Computed values

detailed balance with unit sticking on r2SCAN+rVV10//rev-vdW-DF2 gives PtF3(ads) on Pt(111) (remark: the same calculation in rev-vdW-DF2 missed its lab check on binding energies) a log₁₀ of the desorption rate coefficient in s⁻¹ at 200 °C of -23.8, a log₁₀ of the desorption rate coefficient in s⁻¹ at 300 °C of -16.5 and a log₁₀ of the desorption rate coefficient in s⁻¹ at 400 °C of -11.4. detailed balance with unit sticking on optB88-vdW//rev-vdW-DF2 gives AlH3 adsorbate on D0₂₃-type ZrAl3(110), Al termination (remark: the same calculation in rev-vdW-DF2 missed its lab check on binding energies) a log₁₀ of the desorption rate coefficient in s⁻¹ at 200 °C of -5.2, a log₁₀ of the desorption rate coefficient in s⁻¹ at 300 °C of -1.4 and a log₁₀ of the desorption rate coefficient in s⁻¹ at 400 °C of 1.2. detailed balance with unit sticking on rev-vdW-DF2 predicts that adsorbed AlH2(CH2CHCH2) on Al-terminated Ni2Al3(10-11) (remark: this method missed its lab check on binding energies) has a log₁₀ of the desorption rate coefficient in s⁻¹ at 200 °C of -8.7, a log₁₀ of the desorption rate coefficient in s⁻¹ at 300 °C of -3.8 and a log₁₀ of the desorption rate coefficient in s⁻¹ at 400 °C of -0.4. detailed balance with unit sticking on optB88-vdW//rev-vdW-DF2 gives Al(CH3CH(CH2)CH3)2(dmap) adsorbed on Al/Cu-terminated η2-CuAl(001) (axes b < c < a) (dmap: 1-dimethylamino-2-propoxide) (remark: the same calculation in rev-vdW-DF2 missed its lab check on binding energies) a log₁₀ of the desorption rate coefficient in s⁻¹ at 200 °C of -6.4, a log₁₀ of the desorption rate coefficient in s⁻¹ at 300 °C of -1.9 and a log₁₀ of the desorption rate coefficient in s⁻¹ at 400 °C of 1.3. detailed balance with unit sticking on optB88-vdW//rev-vdW-DF2 predicts that SiH3N(CH3)2(ads) on CoSi2(110) with Co/Si termination (remark: the same calculation in rev-vdW-DF2 missed its lab check on binding energies; an adsorbed state has a lower form, perhaps behind a barrier) has a log₁₀ of the desorption rate coefficient in s⁻¹ at 200 °C of 8.5, a log₁₀ of the desorption rate coefficient in s⁻¹ at 300 °C of 10.1 and a log₁₀ of the desorption rate coefficient in s⁻¹ at 400 °C of 11.2.